NiPtF6 in R-3 was studied in PBEsol+U, where its net spin moment equals 0.25 μ_B/atom. In experiments on NiPtF6 (R-3), the saturation moment per atom is 0.136 μB (LiSbF6 type, 4.2 K, magnetization vs 1/H).

Within optB88-vdW, MnFeInGa in Pmmm is found to have a net spin moment of 1.18 μ_B/atom.

Ti₂AlCu in P4/mmm (on the lattice of Ti2AlAg) was studied in DFT-PBEsol, where its net spin moment equals 0.00 μ_B/atom.

Ir2Au in Fd-3m was studied in DFT-r2SCAN, where its net spin moment equals 0.48 μ_B/atom.